Calculated properties

Calculations on ZrMnPd<sub>14</sub> in P4/mmm with r2SCAN yield a total magnetic moment per atom of 0.35 μ_B/atom.
With r2SCAN, we obtain for VMo2Al in Ama2 (remark: metallic, and in good metals electrons carry most of the heat) a K/G of 1.89, a longitudinal sound velocity v<sub>L</sub> of 6.95 km/s, a S-wave velocity V<sub>S</sub> of 3.87 km/s, a mean sound velocity v<sub>m</sub> of 4.31 km/s, a characteristic Debye temperature Θ of 525 K and a κ<sub>L</sub>,min of 1.4 W m-1 K-1.
With r2SCAN+rVV10, we obtain for (H<sub>3</sub>O)<sub>2</sub>HfF<sub>6</sub> in C2/c an effective mass of holes at 13° to the bc-plane normal of 8.1 m_e, a valence-band hole effective mass at an angle of 13° to c of 47 m_e and an effective mass of holes in the b direction of 47 m_e.
Calculations on IrPdZnAl in P4mm with r2SCAN yield a L* of 77, a CIELAB a* (+ red, − green) of 0.00, a b* of 8 and a CIE 1976 a,b chroma of 8.
With r2SCAN, we obtain for CaNiGa<sub>3</sub> in I4mm a Fermi-level density of states of 0.44 per eV per atom.
With r2SCAN, we obtain for Zr<sub>5</sub>Mn<sub>4</sub>Al in Pmmm a fractional change in magnetic moment per fractional change in volume of 0.65 and a bulk modulus of elasticity of 90.5 GPa.
With r2SCAN+rVV10, we obtain for Tm3Sb in P42/n a reflectance at 450 nm of 37 %, a reflectance at 550 nm of 44 %, a reflectance at 633 nm of 49 % and a reflectance at 650 nm of 50 %.
With r2SCAN+rVV10 shifted to the HSE06 gap, we obtain for RbCdScCl<sub>6</sub> in P-31c a refractive index n (λ → ∞) of 1.69, an electronic contribution to the dielectric constant of 2.86, a real refractive index (589 nm) of 1.72, a long-wavelength birefringence of 0.018, a Δn(589 nm) of 0.021 and an Abbe number of 34.